Calculated properties

the reaction Mo((CH3)3CN)2(N(CH3)2)2* + H* → Mo((CH3)3CN)2(N(CH3)2)* + HN(CH3)2* on Si-terminated Mo3Si(110) by rev-vdW-DF2 (remark: this method puts whole depositions too far uphill) → reaction energy (each species adsorbed separately) -0.98 eV
a-WO3 surface (4.1 OH nm⁻²) representing the native oxide of tungsten, reaction O-H* + RuCp2 → O-Ru(C5H5)* + CpH (RuCp2 = bis(cyclopentadienyl)ruthenium), 1.46 nm² periodic slab model by HSE06-D3(BJ)//r2SCAN+rVV10 (remark: not checked against measurements; one patch of a glass that a learned potential made; other bonds change too) → reaction energy (from the separated reactants to the separated products) 0.71 eV, desorption energy of the gaseous product 0.69 eV
the reaction N(CH3)2* + CH3OH* → HN(CH3)2* + CH3O* on W(110) by rev-vdW-DF2 (remark: not checked against measurements) → reaction energy (each species adsorbed separately) -0.74 eV
CH3OH* dissociation into CH3* and OH* on Ir(111) by optB88-vdW//rev-vdW-DF2 (remark: not checked against measurements) → reaction energy (each species adsorbed separately) -0.03 eV
H loss from adsorbed CH3NH to give CH2NH* and H* on β-Mo2N(001) with Mo/N termination by r2SCAN+rVV10//rev-vdW-DF2 (remark: not checked against measurements) → reaction energy (each species adsorbed separately) -0.38 eV
CHNH2* dissociation into NH2* and CH* on Cu(111) by RPBE//rev-vdW-DF2 (remark: not checked against measurements) → reaction energy (each species adsorbed separately) 0.64 eV
the reaction AlClI* → AlI* + Cl* on Al/Co-terminated CoAl(110) by rev-vdW-DF2 (remark: this method puts whole depositions too far uphill; a bond is so stretched that an adsorbate may be little more than its pieces) → reaction energy (each species adsorbed separately) 0.50 eV
CH3N(CH)CH3(ads) → CH3N(C)CH3(ads) + H(ads) on the Rh(111) surface by r2SCAN+rVV10//rev-vdW-DF2 (remark: not checked against measurements; the slab's lower magnetic state isn't used) → reaction energy (each species adsorbed separately) -0.57 eV
surface decomposition of CH3CCHCCH2* to CH3CCHCCH* + H* on the Si termination of NiSi2(111) by rev-vdW-DF2 (remark: not checked against measurements) → reaction energy (each species adsorbed separately) 0.55 eV
the reaction CH3CH2I* → CH2CH2I* + H* on Ru(0001) precovered with 5.9 CH3 per nm², 1.02 nm² cell by optB88-vdW//rev-vdW-DF2 (remark: not checked against measurements; an adsorbed state may be short-lived) → reaction energy (each species adsorbed separately) 0.24 eV
amorphous SiO2 with 4.1 OH per nm², reaction Ru(tmm)(CO)3 → Ru(tmm)(CO)2* + CO (Ru(tmm)(CO)3 = tricarbonyl(trimethylenemethane)ruthenium) at a full inhibitor layer of butanoic acid (bound by nPrCOOH + OH* → C4H7O2* + H2O; 3.4 per nm²), 1.45 nm² cell by optB88-vdW//r2SCAN+rVV10 (remark: not checked against measurements; one patch of a glass that a learned potential made; the separated products may be too high; the slab has a lower form) → reaction energy (from the separated reactants to the separated products) 1.26 eV
clean Ge(001)-(2×1), reaction Ga (second layer) + Ge (top layer) → Ga (top layer) + Ge (second layer) (direct exchange between the top two layers; the two bonded atoms swap places directly, with no adatom or vacancy to help), 2.56 nm² simulation cell by RPBE//r2SCAN+rVV10 (remark: not checked against measurements) → reaction energy -0.31 eV, reaction energy (to the product, at the best site found) -0.40 eV
reaction RhCp(CO)2* → Rh(cyclo[CCHCHCHCH])(CO)2* + H* on Al/Rh-terminated RhAl(110) by optB88-vdW//rev-vdW-DF2 (remark: this method puts whole depositions too far uphill) → reaction energy (each species adsorbed separately) 0.01 eV
hydroxylated monoclinic ZrO2 (-111) surface with a bridging OH density of 4.5 nm⁻², reaction Ru(EtCp)(NC4H4) → Ru(NC4H4)* + EtCp* (Ru(EtCp)(NC4H4) = (ethylcyclopentadienyl)(pyrrolyl)ruthenium), 1.33 nm² periodic slab model by HSE06-D3(BJ)//r2SCAN+rVV10 (remark: not checked against measurements) → reaction energy (from the separated reactants to the adsorbed products) 0.93 eV
bare cubic TaN(100), distorted, reaction Hf(MeCp)2Me(OMe) → Hf(MeCp)2(OMe)* + Me* (Hf(MeCp)2Me(OMe) = methoxo(methyl)bis(methylcyclopentadienyl)hafnium), 1.54 nm² cell by r2SCAN+rVV10 (remark: not checked against measurements; a structure isn't fully relaxed; the ideal slab's distortion is peculiar to this cell) → reaction energy (from the separated reactants to the adsorbed products) -2.75 eV
amorphous HfO2 with 6.7 OH per nm², reaction EtOH → OEt* + H* (by O-H scission; EtOH = ethanol), 1.19 nm² cell by rev-vdW-DF2//r2SCAN+rVV10 (remark: not checked against measurements; one patch of a glass that a learned potential made) → reaction energy (from the separated reactants to the adsorbed products) -0.85 eV
surface reaction cyclo[CH2CH2CH2CH2CH2CH2](ads) → cyclo[CH2CH2CH2CH2CH2CH](ads) + H(ads) on tetragonal WSi2(112) (Si termination) by r2SCAN+rVV10//rev-vdW-DF2 (remark: not checked against measurements) → reaction energy (each species adsorbed separately) -1.01 eV
the reaction iPr-dad* → CH3CH(CH3)NCHCHNC(CH3)CH3* + H* on Ni/Si-terminated NiSi(111), iPr-dad: 1,4-diisopropyl-1,4-diazabutadiene by rev-vdW-DF2 (remark: not checked against measurements; the surface itself rearranges) → reaction energy (each species adsorbed separately) 0.20 eV
reaction Ni(tmeda)Cl* → NiCl* + tmeda* on Ni-terminated δ-Ni2Si(100) (axes b < a < c), tmeda: tetramethylethylenediamine by rev-vdW-DF2 (remark: this method puts whole depositions too far uphill) → reaction energy (each species adsorbed separately) -0.50 eV
the reaction Al(N(CH3)2)3* → Al(N(CH3)2)2* + N(CH3)2* on Al/Ir-terminated IrAl(110) by rev-vdW-DF2 (remark: this method puts whole depositions too far uphill) → reaction energy (each species adsorbed separately) -0.18 eV
clean Si(001)-2×1, reaction P (adatom) + Si (top layer) → P (top layer) + Si (adatom) (an adatom's exchange into the top layer), 2.36 nm² cell by HSE06-D3(BJ)//r2SCAN+rVV10 (remark: not checked against measurements; a bare dimer is flat rather than buckled in some state; the path was followed in a higher electronic state) → reaction energy 0.42 eV
amorphous MoO3 with 4.1 OH/nm² (model of the native oxide on Mo), reaction O-H* + SiMe2(NMe2)2 → O-SiMe2(NMe2)* + HNMe2 (SiMe2(NMe2)2 = bis(dimethylamino)dimethylsilane), 1.46 nm² periodic slab model by HSE06-D3(BJ)//r2SCAN+rVV10 (remark: not checked against measurements; one patch of a glass that a learned potential made) → reaction energy (from the separated reactants to the separated products) -1.13 eV
CH3CH* → CH3* + CH* on Al-terminated Al3Ti(110) by optB88-vdW//rev-vdW-DF2 (remark: not checked against measurements) → reaction energy (each species adsorbed separately) 0.12 eV
Si(111):H with one H per top Si, etch step (*Si)GeHF2 → *SiF + GeHF(g) (GeHF leaving), in-plane supercell area: 1.15 nm2 by ωB97M-V//r2SCAN+rVV10 with a CCSD(T) cluster correction (remark: r2SCAN+rVV10 missed its lab check on desorption) → reaction energy (to the separated products) 1.09 eV
bare Pt(111) slab, reaction Hf(OtBu)4 → C16H35HfO4* + H* (by C-H scission; Hf(OtBu)4 = tetrakis(tert-butoxo)hafnium), 1.67 nm² periodic slab model by rev-vdW-DF2//r2SCAN+rVV10 (remark: not checked against measurements; its electronic state is in doubt) → reaction energy (from the separated reactants to the adsorbed products) -1.96 eV
AlN(0001), with NH2 on three in four of the top Al atoms and NH3 on the rest, reaction Ru(tmm)(CO)3 → Ru(tmm)(CO)2* + CO (Ru(tmm)(CO)3 = tricarbonyl(trimethylenemethane)ruthenium), 1.00 nm² cell by optB88-vdW//r2SCAN+rVV10 (remark: not checked against measurements; the polar slab has an unscreened field) → reaction energy (from the separated reactants to the adsorbed products) 0.39 eV, reaction energy (from the separated reactants to the separated products) 0.62 eV, desorption energy of the gaseous product 0.23 eV
reaction Al(N(CH3)2)2(Me-amd)* → Al(N(CH3)2)(Me-amd)* + N(CH3)2* on Al-terminated RuAl(100), Me-amd: N,N'-dimethylacetamidinate by optB88-vdW//rev-vdW-DF2 (remark: this method puts whole depositions too far uphill) → reaction energy (each species adsorbed separately) 0.49 eV
the reaction RuO(OH)* + H* → RuO* + H2O* on Ru/Si-terminated CsCl-type RuSi(110) by rev-vdW-DF2 (remark: this method puts whole depositions too far uphill) → reaction energy (each species adsorbed separately) 0.50 eV
a-Ta2O5 (4.7 OH/nm²), reaction [C5H7O2]* + Hf(NMe2)4 → NMe2* + [C5H7O2]Hf(NMe2)3* (Hf(NMe2)4 = tetrakis(dimethylamido)hafnium) at a full inhibitor layer of acetylacetone (enol) (bound by Hacac + OH* → C5H7O2* + H2O; 3.1 per nm²), less one molecule per cell,, 1.27 nm² periodic slab model by ωB97M-V//r2SCAN+rVV10 (remark: not checked against measurements; one patch of a glass that a learned potential made; other bonds change too; the slab has a lower form) → reaction energy (from the separated reactants to the adsorbed products) -2.34 eV
reaction Mo((CH3)3CN)2(N(CH3)2)2* → Mo((CH3)3CN)(N(CH3)2)2* + (CH3)3CN* on Mo(111) by RPBE//rev-vdW-DF2 (remark: this method puts whole depositions too far uphill) → reaction energy (each species adsorbed separately) -2.60 eV
bare TiN(100) slab, reaction [C5H7O2]* + Mo(MeCp)(CO)2(NO) → [C5H7O2]Mo(MeCp)(CO)(NO)* + CO (Mo(MeCp)(CO)2(NO) = dicarbonyl(methylcyclopentadienyl)(nitrosyl)molybdenum) at a full inhibitor layer of acetylacetone (enol) (bound by Hacac → C5H7O2* + ½ H2; 3.4 per nm²), less one molecule per cell,, 1.78 nm² periodic slab model by rev-vdW-DF2//r2SCAN+rVV10 (remark: not checked against measurements; other bonds change too) → reaction energy (from the separated reactants to the adsorbed products) 1.26 eV, reaction energy (from the separated reactants to the separated products) 1.38 eV
Zr2Al2O7 glass, reaction Al-O + H2O → Al-OH + H-O of one molecule with one Al-O bond, reaction at Al in 5-fold O coordination, cleaving a representative 1.82 Å bond to O that is linked to 1 Al and 2 Zr at 108° and 136° to the cleaved bond by r2SCAN+rVV10 (remark: this method missed its lab check on reaction energies; a learned potential made the glass; other bonds change too; the search is unsure in glasses with a metal; the attacked bond doesn't fully break) → reaction energy (from the free gas and the empty glass, negative if favourable) 0.63 eV